First-principles data

Sr4CuZnW2O12 (space group P4/m)
functional: r²SCAN+U
maximum integrated spin magnetization within an atomic sphere: 0.75 μB

AgFe(SeO4)2 (space group #12)
functional: r²SCAN+U
maximum integrated spin magnetization within an atomic sphere: 4.01 μB

K2Mn3(HPO3)4 (space group #166)
functional: r²SCAN+U
maximum integrated spin magnetization within an atomic sphere: 4.31 μB

LaFeCoSi2 (space group I-4m2)
functional: r²SCAN
maximum integrated spin magnetization within an atomic sphere: 1.41 μB

TlInNpBr6 (space group #102)
functional: r²SCAN+U
maximum integrated spin magnetization within an atomic sphere: 3.01 μB
ΔE (lowest non-altermagnetic order minus lowest altermagnetic order): -0.5 meV per magnetic atom

norrishite (KLiMn2Si4O12)
functional: r²SCAN+U
maximum integrated spin magnetization within an atomic sphere: 3.26 μB

MgAlVO4 (space group #74)
functional: r²SCAN+U
maximum integrated spin magnetization within an atomic sphere: 1.50 μB
ΔE (lowest non-altermagnetic order minus lowest altermagnetic order): -0.1 meV per magnetic atom

MgZn2Mn3O8 (space group P1)
functional: r²SCAN+U
maximum integrated spin magnetization within an atomic sphere: 3.36 μB